PET-MAD-S 1.6 (machine-learned potential) gives KCuS in Cmcm a softest optical mode frequency at q = 0 (negative if unstable) of 63.45 cm⁻¹.
EAM (force field) predicts that CoNi4Cu3 in Cmm2 has a softest optical mode frequency at q = 0 (negative if unstable) of 126.7 cm⁻¹.
PBEsol gives Na2SrSiSe4 in I-42m a softest optical mode frequency at q = 0 (negative if unstable) of 27.27 cm⁻¹, an average high-frequency dielectric constant of 5.099, a directionally averaged long-wavelength refractive index of 2.258 and an extraordinary minus ordinary refractive index of 0.048.
PET-OMat-S (machine-learned potential) gives Bi5GeS5 in C2/m a softest optical mode frequency at q = 0 (negative if unstable) of -74.38 cm⁻¹.